Calculated properties

DFT (PBE) gives GaAl4PAs4 (space group R3m) (+1% biaxial strain in the (0001) plane) a frequency of the lowest Γ-point optical mode (negative values denote imaginary frequencies) of 49.91 cm-1.
DFT (PBEsol) gives w-BN (space group P6_3mc) (-1.6% equibiaxial strain in (11-20)) a frequency of the lowest Γ-point optical mode (negative values denote imaginary frequencies) of 468.3 cm-1, an average electronic part of the relative permittivity of 4.615 and a direction-averaged n(0) of 2.148. Experimentally, unstrained BN (cubic) has an electronic permittivity of 4.5 (polycrystal, 298 K, hot-pressed compact of crystallites, infrared reflectivity oscillator analysis). Experimentally, unstrained BN (phase not stated) has a refractive index of 2.1.